First-principles data

Within r2SCAN on r2SCAN+rVV10 geometries, a free-standing (011) film of 8 cation layers cut from polar orthorhombic (Pca21) ZrO2 (polar axis c, with 1 × (O replaced by NH) on each face per 38 Å² cell, faces named by its polarization as cut) (remark: not checked against measurements; the film left that phase as it relaxed, and what it became depends on the search; rough, as the bare film leaves this phase) is found to have a ΔE_rxn of the bare slab with NH3, evolving H2O, per O exchanged for NH (negative if exothermic) of 1.248 eV.
a free-standing (001) film of 6 cation layers cut from polar orthorhombic (Pca21) Hf0.5Zr0.5O2 (polar axis c, Hf and Zr in alternate planes, at -1.5% biaxial strain, with 1 × (OH⁻ added on the positive face and H⁺ added on the negative face) per 26 Å² cell) was studied in PBEsol on r2SCAN+rVV10 geometries (remark: not checked against measurements; rough, as the bare film leaves this phase), where its E_ads per charge pair put on the faces of the bare film by taking up H2O (negative if favourable) equals -0.567 eV.
an unsupported 5-cation-layer (111) slab cleaved from ferroelectric o-HfO2 (Pca21) (polar axis c, with 5 H2O taken up on each face per 45 Å² cell) was studied in one-shot HSE06 on r2SCAN+rVV10 orbitals and geometries (remark: the same calculation in r2SCAN+rVV10 missed its lab check; includes the effect of the field from its faces' net charge), where its ΔE_ads per H2O vs. the bare slab (exothermic if negative) equals -0.898 eV.